Simulation summary

Formula & Space group & Case & Functional & Calculated VBM–CBM gap [eV] \\
\hline
LaYO₃ & No. 187 & (0001) plane strained biaxially by +1.6% & DFT-r2SCAN & 2.3 \\